Calculated properties

Q: What does r2SCAN give for Mn2CuLiO6 in R3?
A: The ρ is 5.04 g/cm^3, the signed distance to the hull of all other phases (positive above) is 16 meV per atom and the cohesion energy is 4.63 eV/atom.

Task: estimate the r2SCAN result for FeNiSi2 in R3.
Answer: volume per atom 11 Å3/atom

Task: estimate the PBE0 result for MnAs2O4 in P21.
Answer: electronic band gap at the PBE0 level 5.50 eV

Q: What does r2SCAN+rVV10 give for ordered Rb0.5Na1.5PtC2 in P-3m1?
A: The volume per atom is 20 Å3/atom.

Task: estimate the r2SCAN+U fit to orders result for TcNiO3 in R32.
Answer: Néel temperature in the mean-field approximation from a fit to the energies of magnetic configurations 898 K

Task: estimate the r2SCAN+U result for Sr3Mn2O6 in R-3m.
Answer: net magnetization 0.0 μ_B/atom

Q: What does r2SCAN+rVV10 give for potassium tin triiodide in P4/mbm?
A: The volume per atom is 44 Å3/atom.

Task: estimate the r2SCAN result for Zr2SiC in P63/mmc.
Answer: ρ 5.70 g/cm^3, signed distance to the hull of all other phases (positive above) 155 meV per atom, cohesion energy 6.75 eV/atom and D(E_F) 0.37 per eV per atom

Q: What does r2SCAN give for Ga4CoCuS8 in C2?
A: The heat of formation is -0.7 eV/atom.

Task: estimate the r2SCAN+rVV10 result for CdLu2Te4 in Fd-3m.
Answer: B_0 49 GPa

Task: estimate the r2SCAN+U result for CrAgRb2F6 in Fm-3m.
Answer: theoretical minimum direct energy gap 3.60 eV

Task: estimate the r2SCAN result for MnLaLiTe3 in Cmcm.
Answer: heat of formation -1.2 eV/atom

Task: estimate the r2SCAN+U+rVV10 fit to orders result for NiTlCl3 in Pm-3m (transition: Néel).
Answer: Curie–Weiss temperature Θ_CW from exchange parameters fitted to magnetic orderings -628 K, spin-wave bandwidth (total-energy mapping method) 136 meV and magnon speed from a fit to the energies of magnetic configurations 56.9 km s⁻¹

Task: estimate the HSE06 result for ordered In0.5Al0.5Sb in I-42d.
Answer: theoretical minimum direct energy gap 1.33 eV

Task: estimate the PBE result for Sr2Pd3O8 in R-3m.
Answer: heat of formation -1.2 eV/atom

Task: estimate the a study of an altermagnet's splitting in HSE06 (with r2SCAN's k-mesh correction) result for CrLaOTe2 in Pnma (remark: from a coarse k-mesh).
Answer: HSE06 mean altermagnetic band splitting 0.049 eV

Task: estimate the r2SCAN result for Ru7HfB in Pmma.
Answer: ρ 12.18 g/cm^3, signed distance to the hull of all other phases (positive above) 289 meV per atom, cohesion energy 6.30 eV/atom and D(E_F) 0.76 per eV per atom

Task: estimate the HSE06 result for Mn4As2Te in R-3m.
Answer: theoretical band-gap energy 1.2 eV

Q: What does r2SCAN give for Bi2Ca2Se2S3 in R-3m?
A: The volume per atom is 27 Å3/atom.

Q: What does r2SCAN+D4 give for NSF in P1?
A: The ρ is 1.98 g/cm^3.
Experiment gives NSF (P-421c) a density of 2.326 g/cm³.

Task: estimate the RPBE result for LuTl2LiF6 in Fm-3m (compare: mixture).
Answer: V_0 (RPBE) 17.52 Å3/atom and energy of formation E_f at the RPBE level -2.826 eV/atom

Q: What does r2SCAN+rVV10 give for AlNdCaO4 in P4/nmm?
A: The heat of formation is -3.5 eV/atom.

Q: What does r2SCANh give for Be3CuS4 in P-4m2?
A: The ρ is 3.02 g/cm^3.

Q: What does HSE06 give for NaCu2InI6 in C2/m?
A: The theoretical minimum direct energy gap is 0.62 eV.